First-principles data

Bi4 Ca1 Li8 Sr1 (space group P2/m) was studied in EV93, where its photon energy at which the absorption coefficient reaches 10 μm⁻¹ equals 1.705 eV, its R at 589 nm equals 49.45 %, its n at 589 nm equals 4.735, its 589 nm extinction coefficient equals 2.139, its n at 193 nm equals 0.736 and its 193 nm extinction coefficient equals 1.713.